DFT results

Formula, Symmetry, System, Theory, Computed E_gap [eV]
ZnMg2S3, P-3m1, -, B3LYP, 3.00
Mg2BaN2, P-3m1, external pressure of 3 GPa, HSE06, 1.92